Calculated properties

| compound | case | functional | remark | electric quadrupole coupling constant C_Q of the O-17 nucleus [MHz] |
|---|---|---|---|---|
| a-InGaZnO4 at a low density of 5.24 g/cm³ | O atom (bonded to 2 In and 1 Ga at 1.84 to 2.09 Å), defect-free, quenched sample 6 | r²SCAN with semicore states | such values missed their lab check; a learned potential made the glass | 2.77 |